## 4H-silicon carbide, Ti_Si–Sc_Si, 4H polytype, charge -1, on the Si site with 4 C at 1.88 to 1.89 Å, atom: Ti with 4 C at 1.92 to 2.03 Å, part of the defect
DFT-r2SCAN results
ground-state partial charge on titanium from Bader analysis: 1.74 e

## alpha-Al2O3 in R-3c, Y on Al's site next to a vacancy of Al, charge 0, spin 1/2, about C1 symmetry, nucleus: O with 3 Al at 1.87 to 1.98 Å, with the most spin
PBEsol on HSE06 geometries results
remark: a lower, rearranged state exists
¹⁷O hyperfine coupling (A_xx + A_yy + A_zz)/3: -26.2 MHz
uniaxial hyperfine constant b of the oxygen-17 nucleus (A∥ = a + 2b): -86.4 MHz
¹⁷O quadrupole coupling constant: -7.84 MHz
net spin within the atom's Voronoi cell: 0.563 electrons

## (CH3)2NNH2* on p-cymene-precovered Ru(0001) (0.6 cymene/nm²), 1.59 nm² cell, cymene: p-cymene
rev-vdW-DF2 results
net atoms-in-molecules (AIM) charge of the adsorbate: 0.13 e
change in work function due to adsorption: -0.75 eV
top harmonic vibrational frequency of the adsorbed species: 3324 cm-1

## the gas-phase insertion SiH(CH3)3 + GeH2 → CH3GeH2SiH(CH3)CH3
ωB97X-D3(BJ) results
ΔS‡ (298 K, 1 bar, singlet path, vs. separated reactants): -159.2 J/(mol K)
ZPE contribution to ΔH‡ relative to the separated reactants on the singlet surface: 11.7 kJ/mol

## PtSi in Pnma, free-standing 1.68 nm thick (100) film, 24 atomic layers, both faces Si-terminated and cut 0.96 Å above the next Pt layer, 300 K, current along [010]
DFT-r2SCAN results
remark: not checked against measurements
ballistic conductance per unit width for a Fermi level shift of -0.2 eV: 9.25 G₀/nm
ballistic conductance per unit width for a Fermi level shift of -0.1 eV: 8.23 G₀/nm
ballistic conductance per unit width for a Fermi level shift of +0.1 eV: 7.08 G₀/nm
ballistic conductance per unit width for a Fermi level shift of +0.2 eV: 7.15 G₀/nm

## a shorted capacitor of wurtzite Ga0.67Sc0.33N (0001) between Si-ended CoSi2(111) electrodes, 8 cation planes thick, ordered alloy with zigzag chains of the rarer cation, fluorite-type CoSi2 strained to fit the film, abrupt single-domain model
RPBE on r2SCAN+rVV10 geometries results
remark: the same calculation in HSE06 missed its lab check
electron SBH at the interface on the tail side of the polarization vector: 0.76 eV
E_C − E_F at the interface that the polarisation points towards: 1.34 eV
hole Schottky barrier height with polarization pointing away from the interface: 2.44 eV
hole barrier height for polarization directed toward the interface: 1.85 eV

## a-In–Ga–Zn–O with cation ratio In:Ga:Zn = 2:1:3, O atom (neighbours Zn at 1.91 Å (which has 4 O), Zn at 1.93 Å (4 O), Zn at 1.96 Å (4 O); 3.11 Å from the defect) at an O vacancy (charge +2; the missing O was bonded to 2 In and 2 Zn; nearest metals Zn at 1.8 Å, In at 2.6 Å, Zn at 2.6 Å, In at 2.7 Å and In at 3.4 Å), 1 eV broadening applied, energy calibrant: measured ZnO peak
r2SCAN with half a core hole results
remark: such values missed their lab check; a learned potential made the glass; includes a lasting rearrangement of the glass
O K-edge onset energy (σ = 0.25 Mb): 531.26 eV
spectral centroid E_c of the oxygen K-edge absorption in the range 528 to 548 eV: 538.70 eV
E_peak (O K-edge XAS, peak 1 of 3): 533.1 eV
hν at the 2nd of 3 O K-edge absorption maxima: 536.1 eV
energy of the 3rd of 3 peaks in the O K-edge XAS spectrum: 543.8 eV

## O diffusion along the coincidence interface of Ru(0001) with O-terminated α-quartz SiO2(0001), lattices matched 13:4 by surface cells, in-plane rotation 13.9°, SiO2 lattice strained to fit by -0.9% and -0.9%
DFT-r2SCAN results
remark: this method missed its lab check; an idealized interface; some host atoms leave their sites in the lowest form
relative energy of interstitial O, referenced to the most stable O state there: 0.00 eV

## O vacancy with added NH near the interface of orthorhombic HfO2(100) on amorphous SiO2, in orthorhombic HfO2, 0.7 Å from interface 1
HISS results
remark: one site in one model; a lower state of another sort isn't counted; not checked against measurements
passivation reaction energy (negative if exothermic) exchanging atoms with N2 molecules and H2 molecules (Fermi level at mid-gap of orthorhombic HfO2): 0.37 eV
passivation reaction energy (negative if exothermic) from NH3, releasing H2 (Fermi level at mid-gap of orthorhombic HfO2): 1.60 eV

## substrate-free film of 6 cation layers cut parallel to (100) from crystalline TiO2 of the α-PbO2 structure type (Pbcn), indexed with a = 4.5 Å, b = 5.5 Å, c = 4.9 Å, coverage of 1 H2O per 27 Å² on each surface
r2SCAN+rVV10 results
remark: not checked against measurements
modulus of the in-plane polar displacement u_IP (cations relative to anions, slab centre): 0.026 Å
magnitude of the cation off-centring relative to the anions, perpendicular to the surface, at the centre of the film: 0.000 Å

## fragmentation of surface-bound AlH(CH3)2 into AlH(CH3) and CH3 adsorbates on Al-terminated RuAl(100) after preadsorption of 22.3 × 10¹⁴ Ru atoms/cm², A = 1.07 nm²
RPBE//rev-vdW-DF2 results
remark: a bond is so stretched that an adsorbate may be little more than its pieces; the program warned about an electronic state; the surface itself rearranges; the layer rearranges into a lower form than its reference; the layer has a lower arrangement that the search missed; the layer is metastable; further bonds break past the saddle
E_a,rev (from separately adsorbed products): 0.59 eV

## adsorbate-free TiN(100), one impact of a neutral 25 eV H atom, normal incidence, on a line 1.08 Å from N at the top and 1.12 Å from Ti 0.2 Å below the top, slab at 0 K, depth measured down from the highest host atom, negative above it
r2SCAN molecular dynamics results
remark: the total energy wasn't well conserved; one trajectory, not a mean; leaves out the loss to the electrons, which may be larger
projectile kinetic energy at 5.7 fs: 23.33 eV
projectile kinetic energy at 6.8 fs: 15.30 eV
projectile kinetic energy at 19.5 fs: 16.00 eV
projectile kinetic energy at 25.6 fs: 2.13 eV
projectile kinetic energy at 33.3 fs: 14.02 eV
projectile kinetic energy at 49.1 fs: 8.43 eV

## β-gallium(III) oxide, V_O–C_O, on O bonded to 4 Ga at 2.01 Å on average and O bonded to 3 Ga at 1.87 Å on average, magnetization 1 μB per cell at charge -1 and 0 μB per cell at charge -2, not the lowest-energy form at charge -1
DD-r2SCAN results
remark: one charge is never the lowest (negative U)
configuration coordinate displacement ΔQ for the -1/-2 transition: 2.43 amu^½ Å
ΔR_max between charge states -1 and -2: 0.17 Å

## Zr-site co-substituted BaZrO3 perovskite (1 Al + 1 Ta, 8-f.u. cell), lowest arrangement found, stress-free, space group Pm-3m
r2SCAN+rVV10 results
remark: not checked against measurements
average bond length at the Ba sites: 2.923 Å
shortest Ba–ligand distance: 2.839 Å
effective number of nearest neighbors around Ba: 11.8
maximum barium offset with respect to its site in the ideal structure: 0.11 Å
average bond length at the Zr sites: 2.092 Å
shortest Zr–ligand distance: 2.065 Å

## amorphous In-Zn oxide (In:Zn = 1:2), Zn atom (neighbours O at 1.97, 1.98, 1.98 and 2.01 Å; nearest metal Zn at 2.90 Å; 3.42 Å from the defect) at interstitial H (charge +1; as a hydroxyl; nearest metals Zn at 2.3 Å, In at 2.5 Å, In at 2.6 Å, In at 2.8 Å and In at 2.9 Å)
LAK ΔSCF on r2SCAN geometries results
remark: not checked against measurements; a learned potential made the glass; without the cell's charged background, about 0.2 eV higher per unit of positive charge
Zn 2p XPS binding energy shift vs. the mean over Zn atoms in the defect-free film: 0.11 eV

## TiSi (titanium monosilicide) in Pnma, Y diffusion by exchange with a vacancy, on the Ti site, paired with a V_Ti, axes b < c < a
optB86b-vdW on r2SCAN geometries results
remark: not checked against measurements
vacancy–solute binding energy, positive for attraction: 0.09 eV

## ligand-exchange pathway from MoCl4 + GeH4 to MoHCl3 + GeH3Cl in the gas phase
CCSD(T)//ωB97X-D3(BJ) results
remark: not checked against measurements; its basis overbinds saddles with such heavy atoms, so the barrier is probably too low
activation enthalpy at 298 K relative to the separated reactants on the triplet surface: 103.8 kJ/mol

## gas-phase dissociative electron attachment e⁻ + Ni(OH)(dmap) → Ni(dmap) + OH⁻, dmap: 1-dimethylamino-2-propoxo
B2GP-PLYP-D3(BJ)//ωB97X-D3(BJ) results
remark: not checked against measurements; spin-contaminated; an electronic state is unsure
thermochemical threshold E_th(0 K): 3.07 eV

## rutile tin dioxide, Ca_Sn center, net spin moment: 3 μB for charge +1, 2 μB for charge 0
DD-r2SCAN results
remark: the spin is unsure
charge-state transition level (+1/0) referenced to the VBM: 0.93 eV
donor ionization energy (+1/0): 3.05 eV

## heavily silicon-doped GaAlAs2 (P-4m2) with 6.25% arsenic-site substitution (1.4×10²¹ cm⁻³), ordered alloy supercell, periodic charge-neutral doping, pristine r2SCAN lattice constants, SOC not included
LAK on r2SCAN geometries results
remark: the same calculation in HSE06 missed its lab check
rigid-band optical effective mass of the undoped host along the c axis at the same hole density: 0.527 m₀
Drude optical mass transverse to c for the rigid valence bands of the undoped host with the same number of holes: 0.525 m₀

## GeSi3 in P-4m2, Ni on Si's site, an ordered alloy, on the 1c site with 4 Si neighbours at a mean 2.36 Å
DD-RSH-CAM results
remark: may be too deep; less sure for a partly filled d or f shell; a charge may not be stable; this method missed its lab check
charge-state transition level (-1/-2) under the CBM: 0.01 eV

## zinc-blende CdTe in F-43m, Na on Cd's site next to a vacancy of Cd, in its lowest form at each charge
DFT-HSE06 results
remark: the pair may not be bound; not checked against measurements
CTL (-1/-3) referenced to the valence band edge, cell volume changed hydrostatically by -1.5%: 1.114 eV
CTL (-1/-3) referenced to the valence band edge, cell volume changed hydrostatically by +1.5%: 1.126 eV
charge transition level ε(-1/-3) relative to the VBM at -2% biaxial strain in the (001) plane, most favorable defect orientation: 1.124 eV
charge transition level ε(-1/-3) relative to the VBM at +2% biaxial strain in the (001) plane, most favorable defect orientation: 1.060 eV
ε(-1/-3) − E_VBM for the lowest-energy orientation under [110] uniaxial stress at -1% strain: 1.110 eV
ε(-1/-3) − E_VBM for the lowest-energy orientation under [110] uniaxial stress at +1% strain: 1.105 eV

## (001)-oriented polar orthorhombic ZrO2 film (space group Pca2_1) between two short-circuited IrAl(110) electrodes, 8 cation layers thick, CsCl-type IrAl strained to match the film, abrupt interfaces, single domain, polarization referenced to cubic fluorite
r2SCAN+rVV10 results
remark: not checked against measurements
out-of-plane electric field in the film (negative when opposite to the polarization): 2.2 MV/cm

## Si2N2O (disilicon dinitride oxide) in Cmc21, V_N–B_Si, lowest-energy structure taken separately for each charge
DD-r2SCAN results
remark: the pair may not be bound; not checked against measurements
minimum principal component of the elastic dipole tensor, charge state -2, Fermi level at the valence band maximum (positive for expansion): -5.6 eV
intermediate principal component of the defect elastic dipole in charge state -2, Fermi energy at the valence-band maximum, positive for a defect that expands the host: 6.9 eV
P_1 in the -2 charge state for E_F = E_v (elastic dipole principal values ordered P_1 ≥ P_2 ≥ P_3, positive for dilatation of the crystal): 11.8 eV

## GaAs (gallium arsenide), Be_Ga–As_Ga, lowest-energy structure taken separately for each charge
DFT-HSE06 results
relaxation volume ΔV_rel of the +1 charge state, Fermi energy at the valence band edge: -8.9 Å^3
charge-state +1 relaxation volume, Fermi level pinned to the conduction band edge: 9.8 Å^3
lowest (most negative or least positive) strain derivative of the formation energy among defect orientations, (001) biaxial tension, charge state +1, Fermi level at the valence band maximum: 44 meV/%
maximum dE_f/dε over defect orientations for biaxial tensile strain in the (001) plane, q = +1, E_F at the VBM: 50 meV/%
rate of change of the formation energy with uniaxial-stress tensile strain along [110], q = +1, Fermi energy at the valence band edge, lowest value over orientations: 21 meV/%
formation energy change per unit tensile strain under [110] uniaxial stress, highest value over orientations, q = +1, E_F at the valence band maximum: 24 meV/%

## Si-CH3-capped amorphous SiO2 with 4.1 groups per nm², recoil ejection of Si from the surface, individual trajectory of silicon recoiling perpendicularly outward from 5.60 Å below the slab's highest atom, initial kinetic energy 28.22 eV, 4 Si–O bonds to the surface, 0 K, 1.45 nm² cell
r2SCAN molecular dynamics results
remark: a learned potential made the glass
pull-back force on Si at 38.49 fs: 3.39 eV/Å
pull-back force on Si at 47.49 fs: 2.30 eV/Å
pull-back force on Si at 57.99 fs: 1.56 eV/Å
pull-back force on Si at 71.49 fs: 0.55 eV/Å
pull-back force on Si at 86.49 fs: 0.50 eV/Å
pull-back force on Si at 101.49 fs: 0.29 eV/Å

## β-Si3N4(0001) (NH2: 6.0/nm², NH: 6.0/nm²), reaction Al-N-H* + Ti(NMe2)4 → Al-N-Ti(NMe2)3* + HNMe2 (next cycle's ligand exchange; following N-H* + AlMe3 → N-AlMe2* + CH4 and then N-AlMe2* + NH3 → N-AlMe(NH2)* + CH4 and then N-AlMe(NH2)* + NH3 → N-Al(NH2)2* + CH4; the grafted Al is bonded to one N and two NH2 of the surface), simulation cell of area 1.50 nm²
r2SCAN+rVV10 results
calculated band gap of the thin slab before the reaction step (surface states included): 3.63 eV
calculated E_LUMO − E_HOMO of the thin slab in the TS configuration (surface states counted): 2.26 eV
calculated band gap of the thin slab after the reaction step (surface states included, any gas-phase product removed): 3.16 eV

## surface reaction SiH3SiHSiH2_ads → SiH2SiH_ads + SiH3_ads at the Co/Si-terminated (110) surface of CoSi2
optB88-vdW//rev-vdW-DF2 results
remark: not checked against measurements
ΔE_r (each adsorbed species calculated separately): -0.86 eV

## hydroxylated monoclinic HfO2(-111), with 2.3 terminal OH and 2.3 bridging OH per nm², Si atom (bonded to 2 F, and to O and Hf of the surface) of intact adsorbed SiF2, coverage 0.76 per nm²
PBEsol ΔSCF on r2SCAN+rVV10 geometries results
remark: its lab check passed, but had no case like this
BE(Si 2p3/2) relative to E_vac of the surface prior to adsorption (single-line experimental calibration): 107.03 eV

## reaction MoCp2Cl2(g) + 6 HCHO(g) → Mo(s) + 5 C2H2(g) + 6 CO(g) + 5 H2(g) + 2 HCl(g)
ωB97M-V with measured sublimation enthalpies results
remark: this method missed its lab check
change in enthalpy on reaction, ΔH, at 298 K: 10.12 eV

## a-In–Ga–Zn–O with cation ratio In:Ga:Zn = 4:1:1, Zn atom (bonded to 4 O at 1.85 to 2.03 Å), undefected host, quenched structure no. 7
LAK on r2SCAN geometries results
remark: such values missed their lab check; a learned potential made the glass
⁶⁷Zn quadrupole coupling constant (C_Q): -27.0 MHz

## interstitial oxygen in amorphous indium gallium oxide (In:Ga = 3:1), site whose q = 0 relaxed structure is a peroxide, In–O distances 2.09 and 2.23 Å to one O and 2.20 and 2.22 Å to its partner, n-type limit with E_F at the CBM, ½O2 reservoir
DD-PBE0 results
remark: a learned potential made the glass; not checked against measurements, and a related check on crystals missed; one site in one model
E^f (q = -2): -0.81 eV